Crystal  Space group  System  Functional  Remark  Result
TiB2  P6/mmm  dissolved Hf, rich limits set by the pure elements or spontaneous vacancies, ignoring other compounds  optB86b-vdW on r2SCAN geometries  the same calculation in r2SCAN missed its lab check; may not be converged with the cell's size; this route is in doubt  equilibrium activation energy for diffusion by the Ti vacancy mechanism, relative to its most stable site (Ti-rich limit) 11.72 eV; activation energy for Ti-vacancy-mediated diffusion at equilibrium under B-rich conditions, referenced to the most stable site 8.43 eV
amorphous Ga-Zn oxide (Ga:Zn = 1:5)  -  Zn atom (bonded to 4 O; 2.59 Å from the defect) at an O vacancy with one H 2.1 Å away (charge -1; as H on metal; the missing O was bonded to 1 Ga and 2 Zn; the metals nearest to the vacant site are Ga at 1.4 Å, Zn at 1.7 Å, Zn at 1.7 Å, Zn at 2.9 Å and Ga at 3.2 Å)  r²SCAN  such values missed their lab check; a learned potential made the glass; metals trap two of the electrons, and in HSE06 such forms are almost never as stable as charge +1  electric quadrupole interaction constant C_Q(⁶⁷Zn) -16.9 MHz; ηQ 0.38
hexagonal La2O3  P-3m1  Si on La's site next to a vacancy of La, charge -1, spin 1/2, about C1 symmetry, nucleus: La with 7 O at 2.26 to 2.93 Å, 2.51 Å from the atom with the most spin  DD-PBE0 on HSE06 geometries  this charge is never the stable one  net unpaired spin inside the atomic Voronoi polyhedron -0.005 electrons
clean RuAl(110) surface  -  C atom (bonded to H and 2 C, and to Ru of the surface) of intact adsorbed (2,4-dimethylpentadienyl)(ethylcyclopentadienyl)ruthenium, at a coverage of 1.00/nm²  PBEsol ΔSCF on r2SCAN+rVV10 geometries  not checked against measurements; partly dissociated, with a bond stretched by over 18%  core-level C 1s binding-energy shift (relative to C bonded to H, 2 C and Ru in gaseous Ru(EtCp)(dmpd), 1.43, 1.43 and 2.18 Å from its heavy neighbours, after adding the adsorbate-free surface's work function) -1.03 eV
H3PO4-promoted Si–N hydrolysis of the silicon nitride model cluster SiF3-NHSi(OH)3 in water  -  associative pathway, 3 additional explicit waters, etchant concentration 1 mol/L  r2SCAN-D4/SMD//B3LYP-D4  this method missed its lab check  G_rel of the reactant complex (RC) at 25 °C, with the infinitely separated reactants set to zero 8.1 kJ mol⁻¹; Gibbs energy of activation Δ‡G for TS1 measured from the isolated reactants (formation of the Si-O bond, 25 °C) 23.2 kJ mol⁻¹; ΔG(INT1, adduct) at 25 °C relative to separated reactants 1.4 kJ mol⁻¹; relative Gibbs energy of TS2 (hydrogen transfer, 25 °C, separated reactants as zero) 12.5 kJ mol⁻¹; G_rel of intermediate 2 (adduct, 25 °C, reference: reactants at infinite separation) -20.2 kJ mol⁻¹; Gibbs energy ΔG of transition state 3 (silicon–oxygen bond formation) at 25 °C with respect to the reactants at infinite separation -3.4 kJ mol⁻¹
α-quartz silicon dioxide  -  Al–Sn defect pair (AlSi–SnSi), charge 0, spin 1/2, about C1 symmetry, nucleus: Al with 4 O at 1.69 to 1.82 Å, part of the defect, 1.82 Å from the atom with the most spin  r2SCAN on HSE06 geometries  HSE06, which gave the structure, may spread the hole too far; the isotropic part lacks core polarization  ²⁷Al isotropic hyperfine coupling constant -27.4 MHz; ²⁷Al dipolar hyperfine coupling b (A∥ = a_iso + 2b) 0.45 MHz
the aqueous equilibrium [TiO(C4H6O6)(H2O)4]²⁺ ⇌ [Ti(C4H5O6)(OH)2(H2O)2]⁺ + H2O + H⁺  -  ligand, in any protonation state: L-tartrate  ωB97M-V/SMD//B3LYP-D4 with 12 explicit outer waters  this method missed its lab check; the method's mean absolute error on like measurements is 1.6 log units  pK_a at 25 °C -1.5; ΔrG⦵(25 °C) -8.4 kJ mol⁻¹
GaN:In (P63mc, [In] = 1.2×10²¹ cm⁻³, 2.78% of Ga sites)  -  periodically repeated neutral dopants, lattice constants fixed at the undoped r2SCAN values, no SOC  r²SCAN  not checked against measurements  number of free charge carriers in the host bands per impurity atom 0.00